Rb₃TlNd₄Te₈ (R3̄m, No. 166) | r²SCAN+rVV10 (remark: 4f moments left out) | total magnetic moment per atom: 0.00 μB/atom